| crystal | symmetry | theory | energy relative to the R3m phase [meV atom⁻¹] |
|---|---|---|---|
| 4H-SiC | P63mc | SevenNet-l3i5 (machine-learned potential) | 1.28 |